Calculated properties

rhombohedral Ti₂CuAl₃ intermetallic [No. 166]
functional: EAM (force field)
remark: doubtful: it relaxed to a cell whose proportions differ from the given one's by over 8%
min. optical phonon freq. at Γ (imag. as negative): -40.06 cm^-1